Within HSE06 + one-dimensional multiphonon theory, Ir on Hf's site in monoclinic HfO2 (P21/c) (net spin 0 μB at charge +1 and 1 μB at charge 0) (remark: the spin is unsure; a lower electronic state was found; the host also self-traps holes; such values missed their lab check badly, and real capture can be far faster) is found to have a direct non-radiative multiphonon capture cross-section for holes at 300 K, defect initially in charge state 0 of 3.2e-16 cm², a direct non-radiative multiphonon capture cross-section for holes at 150 K, defect initially in charge state 0 of 3.7e-16 cm², a direct non-radiative multiphonon capture cross-section for holes at 450 K, defect initially in charge state 0 of 3e-16 cm², a hole capture coefficient Cp at 300 K by direct multiphonon capture, initial charge state 0 of 2.1e-09 cm³/s and an Ea(σp) near 300 K, q = 0 before capture of 0.00 eV.
Within r2SCAN + one-dimensional multiphonon theory with HSE06 coupling, an Ag interstitial in 4H-SiC (P6₃mc) (net spin 0 μB at charge +1 and 1 μB at charge 0) (remark: one charge is never the lowest (negative U); one vibration describes it poorly; from an extrapolated curve; other routes probably dominate; such values missed their lab check badly, and real capture can be far faster) is found to have an electron capture cross-section σn at 300 K via direct multiphonon emission, defect charge q = +1 before capture of 8.7e-17 cm².
Within HSE06 + one-dimensional multiphonon theory, a Ru interstitial in GaN (net spin 1 μB at charge +1 and 0 μB at charge 0, in a metastable form at charge 0) (remark: one charge is never the lowest (negative U); one charge would lose its carrier to a band; the carrier changes its orbital on the way; other routes probably dominate; such values missed their lab check badly, and real capture can be far faster) is found to have an electron capture cross-section σn at 300 K via direct multiphonon emission, defect charge q = +1 before capture of 2.4e-19 cm², an electron capture cross-section σn at 150 K via direct multiphonon emission, defect charge q = +1 before capture of 2.5e-24 cm², an electron capture cross-section σn at 450 K via direct multiphonon emission, defect charge q = +1 before capture of 1.1e-17 cm², a direct multiphonon electron capture coefficient at 300 K for the defect in charge state +1 of 6.1e-12 cm³/s and an Eσ for electron capture near 300 K, initial charge state q = +1 of 0.30 eV.
A N monovacancy in β-Si₃N₄ (on the N site with 3 Si neighbours at a mean 1.73 Å, net spin 1 μB at charge +2 and 0 μB at charge +1) was studied in HISS + one-dimensional multiphonon theory with HSE06 coupling (remark: one charge is never the lowest (negative U); such values missed their lab check badly, and real capture can be far faster), where its direct non-radiative multiphonon capture cross-section for holes at 300 K, defect initially in charge state +1 equals 1.2e-21 cm².